Simulation summary

[PBEsol on r2SCAN geometries] Na on Mo's site in amorphous Mo2C, mean over sites (remark: not checked against measurements; a learned potential made the glass; only 1 site gave a value; sites were chosen for an easy hop of the host's atom): solute–vacancy binding energy for an adjacent Mo vacancy (positive = attraction) = 0.35 eV, activation barrier for a jump into an adjacent vacant Mo site = 0.15 eV, vacancy-hop activation energy relative to Mo self-diffusion (migration barrier difference minus binding energy) = -0.90 eV
[RPBE on r2SCAN geometries] substitutional hafnium on an molybdenum site in a-MoN, mean value over the sites sampled (remark: not checked against measurements; a learned potential made the glass; some hops differ from the host atom's; sites were chosen for an easy hop of the host's atom): solute–vacancy binding energy for an adjacent Mo vacancy (positive = attraction) = 0.26 eV, vacancy-hop activation energy relative to Mo self-diffusion (migration barrier difference minus binding energy) = -0.75 eV
[PBEsol on r2SCAN geometries] substitutional tin on an molybdenum site in a-Mo2C, mean value over the sites sampled (remark: not checked against measurements; a learned potential made the glass; some hops differ from the host atom's; sites were chosen for an easy hop of the host's atom): solute–vacancy binding energy for an adjacent Mo vacancy (positive = attraction) = 0.51 eV